Relaxed structures from a DFT study of NH2NH adsorbed on Mo(321) precovered with 5.4 I per nm²

They can include metastable forms and reference structures, such as a clean host or a free molecule. Learned potentials proposed many of the starting structures, and made any amorphous part.

A slab (H3I6Mo66N2), relaxed in rev-vdW-DF2 with the first 30 atoms held:
77
Lattice="9.9571 0 0 -1.9914 11.1768 0 0 0 25" pbc="T T F"
Mo 0 0 6
Mo 7.966 1.863 6
Mo 5.974 3.726 6
Mo 3.983 5.588 6
Mo 1.991 7.451 6
Mo 0 9.314 6
Mo 2.987 0.532 6.841
Mo 0.996 2.395 6.841
Mo 8.961 4.258 6.841
Mo 6.97 6.121 6.841
Mo 4.978 7.983 6.841
Mo 2.987 9.846 6.841
Mo 5.974 1.065 7.683
Mo 3.983 2.927 7.683
Mo 1.991 4.79 7.683
Mo 0 6.653 7.683
Mo 7.966 8.516 7.683
Mo 5.974 10.379 7.683
Mo 8.961 1.597 8.525
Mo 6.97 3.46 8.525
Mo 4.978 5.322 8.525
Mo 2.987 7.185 8.525
Mo 0.996 9.048 8.525
Mo -0.996 10.911 8.525
Mo 3.983 0.266 9.366
Mo 1.991 2.129 9.366
Mo 0 3.992 9.366
Mo 7.966 5.854 9.366
Mo 5.974 7.717 9.366
Mo 3.983 9.58 9.366
Mo 6.982 0.808 10.223
Mo 5.005 2.65 10.207
Mo 3.007 4.533 10.216
Mo 1.023 6.388 10.201
Mo -0.977 8.264 10.215
Mo 6.991 10.104 10.204
Mo 8.007 3.173 11.049
Mo 0.037 10.642 11.041
Mo 0.045 1.317 11.059
Mo 6.02 5.014 11.064
Mo 4.019 6.897 11.059
Mo 2.043 8.759 11.071
Mo 3.02 1.859 11.887
Mo 1.012 3.728 11.896
Mo -0.966 5.585 11.869
Mo 6.974 7.445 11.908
Mo 4.988 9.298 11.888
Mo 2.992 11.167 11.928
Mo 8.021 0.531 12.691
Mo 4.02 4.212 12.734
Mo 0.027 7.958 12.691
Mo 2.01 6.104 12.77
Mo 7.981 9.824 12.761
Mo 6.023 2.339 12.871
Mo 7.012 4.79 13.434
Mo 0.982 1.069 13.493
Mo 9.015 2.926 13.502
Mo 5.012 6.665 13.49
Mo 3.005 8.469 13.544
Mo 1.016 10.401 13.468
Mo 3.847 1.655 14.328
Mo 2.081 3.458 14.317
Mo -0.163 5.394 14.302
Mo 7.986 7.118 14.252
Mo 5.899 9.178 14.342
Mo 4.103 10.806 14.297
N 5.721 2.338 15.057
H 5.731 3.2 15.624
I 8.068 10.522 15.64
I 2.182 6.015 15.664
N 6.394 1.27 15.78
H 7.398 1.495 15.885
I 2.122 9.721 16.054
I 8.724 3.744 16.295
I 5.969 7.085 16.293
H 5.972 1.176 16.717
I 2.755 2.32 16.872

A slab (H3I6Mo66N2), relaxed in rev-vdW-DF2 with the first 30 atoms held:
77
Lattice="9.9571 0 0 -1.9914 11.1768 0 0 0 25" pbc="T T F"
Mo 0 0 6
Mo 7.966 1.863 6
Mo 5.974 3.726 6
Mo 3.983 5.588 6
Mo 1.991 7.451 6
Mo 0 9.314 6
Mo 2.987 0.532 6.841
Mo 0.996 2.395 6.841
Mo 8.961 4.258 6.841
Mo 6.97 6.121 6.841
Mo 4.978 7.983 6.841
Mo 2.987 9.846 6.841
Mo 5.974 1.065 7.683
Mo 3.983 2.927 7.683
Mo 1.991 4.79 7.683
Mo 0 6.653 7.683
Mo 7.966 8.516 7.683
Mo 5.974 10.379 7.683
Mo 8.961 1.597 8.525
Mo 6.97 3.46 8.525
Mo 4.978 5.322 8.525
Mo 2.987 7.185 8.525
Mo 0.996 9.048 8.525
Mo -0.996 10.911 8.525
Mo 3.983 0.266 9.366
Mo 1.991 2.129 9.366
Mo 0 3.992 9.366
Mo 7.966 5.854 9.366
Mo 5.974 7.717 9.366
Mo 3.983 9.58 9.366
Mo 7.007 0.796 10.223
Mo 5.014 2.644 10.212
Mo 2.999 4.516 10.194
Mo 1.011 6.388 10.223
Mo -0.989 8.257 10.226
Mo 6.993 10.121 10.22
Mo 6.012 5.052 11.05
Mo 2.018 8.758 11.029
Mo 0.048 1.316 11.09
Mo 8.025 3.183 11.056
Mo 4.027 6.904 11.066
Mo 0.042 10.599 11.062
Mo 2.998 1.84 11.869
Mo 1.017 3.737 11.906
Mo -0.993 5.59 11.869
Mo 6.975 7.459 11.917
Mo 5.003 9.302 11.892
Mo 2.993 11.139 11.908
Mo 5.994 2.357 12.698
Mo 4.002 4.242 12.692
Mo 1.995 6.091 12.719
Mo 8.004 0.498 12.761
Mo 0.021 7.913 12.778
Mo 8.012 9.822 12.803
Mo 1.052 1.095 13.447
Mo 6.978 4.803 13.45
Mo 8.963 3.003 13.528
Mo 2.962 8.466 13.475
Mo 1.069 10.35 13.492
Mo 4.978 6.635 13.55
Mo 3.971 1.682 14.227
Mo 2.032 3.47 14.316
Mo 8.032 7.178 14.313
Mo 5.786 9.046 14.286
Mo 4 10.91 14.307
Mo -0.095 5.296 14.407
I 4.989 4.101 15.51
I 7.854 1.492 15.676
I 8.112 9.663 15.709
N 1.476 4.784 15.823
I 4 7.771 16.096
H 2.062 5.473 16.31
I 1.836 11.042 16.337
N 1.402 3.527 16.506
I 8.435 5.862 16.811
H 0.455 3.325 16.852
H 2.104 3.428 17.246

A slab (H3I6Mo66N2), relaxed in rev-vdW-DF2 with the first 30 atoms held:
77
Lattice="9.9571 0 0 -1.9914 11.1768 0 0 0 25" pbc="T T F"
Mo 0 0 6
Mo 7.966 1.863 6
Mo 5.974 3.726 6
Mo 3.983 5.588 6
Mo 1.991 7.451 6
Mo 0 9.314 6
Mo 2.987 0.532 6.841
Mo 0.996 2.395 6.841
Mo 8.961 4.258 6.841
Mo 6.97 6.121 6.841
Mo 4.978 7.983 6.841
Mo 2.987 9.846 6.841
Mo 5.974 1.065 7.683
Mo 3.983 2.927 7.683
Mo 1.991 4.79 7.683
Mo 0 6.653 7.683
Mo 7.966 8.516 7.683
Mo 5.974 10.379 7.683
Mo 8.961 1.597 8.525
Mo 6.97 3.46 8.525
Mo 4.978 5.322 8.525
Mo 2.987 7.185 8.525
Mo 0.996 9.048 8.525
Mo -0.996 10.911 8.525
Mo 3.983 0.266 9.366
Mo 1.991 2.129 9.366
Mo 0 3.992 9.366
Mo 7.966 5.854 9.366
Mo 5.974 7.717 9.366
Mo 3.983 9.58 9.366
Mo 6.984 0.803 10.194
Mo 4.996 2.671 10.21
Mo 2.994 4.541 10.223
Mo 1.003 6.386 10.233
Mo -0.969 8.24 10.232
Mo 7.005 10.107 10.206
Mo 0.044 1.318 11.043
Mo 6.004 5.044 11.022
Mo 8.005 3.195 11.061
Mo 4.014 6.899 11.07
Mo 2.033 8.758 11.082
Mo 0.053 10.619 11.059
Mo 3.011 1.858 11.827
Mo 5.009 0.015 11.886
Mo 1.027 3.716 11.92
Mo -0.99 5.603 11.934
Mo 7.006 7.438 11.904
Mo 4.996 9.311 11.854
Mo 7.977 0.48 12.695
Mo 5.98 2.396 12.736
Mo 7.966 9.782 12.725
Mo 4.006 4.18 12.75
Mo 2.008 6.042 12.817
Mo 0.032 7.914 12.819
Mo 5.016 6.65 13.436
Mo 1.007 1.064 13.462
Mo 8.956 2.991 13.498
Mo 6.942 4.791 13.529
Mo 3.053 8.648 13.489
Mo 0.98 10.445 13.502
Mo 3.982 1.602 14.297
Mo 2.038 3.329 14.284
Mo 5.979 9.101 14.272
Mo 4.009 10.895 14.287
Mo -0.166 5.146 14.446
Mo 7.924 7.237 14.404
I 8.922 0.897 15.456
I 3.1 6.664 15.453
I 0.057 8.859 15.65
N 7.113 4.792 15.811
N 8.258 5.684 15.862
H 7.329 3.876 16.235
H 6.319 5.223 16.312
I 5.044 0.824 16.734
I 0.996 3.893 16.804
H 8.477 5.919 16.841
I 6.423 8.268 16.876

A slab (I6Mo66), relaxed in rev-vdW-DF2 with the first 30 atoms held:
72
Lattice="9.9571 0 0 -1.9914 11.1768 0 0 0 25" pbc="T T F"
Mo 0 0 6
Mo 7.966 1.863 6
Mo 5.974 3.726 6
Mo 3.983 5.588 6
Mo 1.991 7.451 6
Mo 0 9.314 6
Mo 2.987 0.532 6.841
Mo 0.996 2.395 6.841
Mo 8.961 4.258 6.841
Mo 6.97 6.121 6.841
Mo 4.978 7.983 6.841
Mo 2.987 9.846 6.841
Mo 5.974 1.065 7.683
Mo 3.983 2.927 7.683
Mo 1.991 4.79 7.683
Mo 0 6.653 7.683
Mo 7.966 8.516 7.683
Mo 5.974 10.379 7.683
Mo 8.961 1.597 8.525
Mo 6.97 3.46 8.525
Mo 4.978 5.322 8.525
Mo 2.987 7.185 8.525
Mo 0.996 9.048 8.525
Mo -0.996 10.911 8.525
Mo 3.983 0.266 9.366
Mo 1.991 2.129 9.366
Mo 0 3.992 9.366
Mo 7.966 5.854 9.366
Mo 5.974 7.717 9.366
Mo 3.983 9.58 9.366
Mo 6.98 0.798 10.199
Mo 4.994 2.666 10.216
Mo 2.995 4.54 10.225
Mo 1.006 6.387 10.219
Mo -0.969 8.25 10.225
Mo 7.002 10.107 10.211
Mo 0.041 1.313 11.05
Mo 8.007 3.176 11.061
Mo 6.017 5.037 11.051
Mo 4.02 6.897 11.073
Mo 2.037 8.759 11.082
Mo 0.051 10.628 11.06
Mo 3.004 1.865 11.835
Mo 5.007 0.011 11.898
Mo 1.013 3.713 11.931
Mo -0.982 5.591 11.885
Mo 7.012 7.445 11.902
Mo 4.995 9.304 11.875
Mo 7.973 0.481 12.707
Mo 5.965 2.381 12.747
Mo 7.959 9.78 12.736
Mo 4 4.177 12.76
Mo 1.996 6.048 12.805
Mo 0.047 7.937 12.771
Mo 0.996 1.073 13.465
Mo 8.913 3.001 13.502
Mo 6.939 4.795 13.46
Mo 5.019 6.629 13.45
Mo 3.058 8.636 13.498
Mo 0.975 10.457 13.501
Mo 3.945 1.611 14.314
Mo 2.015 3.34 14.306
Mo 7.978 7.126 14.341
Mo 5.971 9.11 14.299
Mo 4.023 10.866 14.307
Mo -0.128 5.277 14.353
I 8.92 0.791 15.462
I 3.094 6.628 15.454
I 0.053 8.815 15.599
I 5.008 0.774 16.724
I 0.684 4.033 16.733
I 6.586 7.83 16.739
